r²SCAN predicts that Cu2KNbS4 [P2] has a ΔH_f of -1.0 eV/atom.
r²SCAN predicts that ZrTcAl [Cmcm] has a ΔH_f of -0.6 eV/atom.
r2SCAN+U+rVV10 predicts that Cl5CrTl3 [P4/mbm] has a ΔH_f of -1.2 eV/atom.
PBE predicts that β-O2Sb [C2/c] has a ΔH_f of -1.3 eV/atom. In experiments on Sb2O4 (orthorhombic, Pna21), the formation enthalpy is -214 kcal/mol (298 K).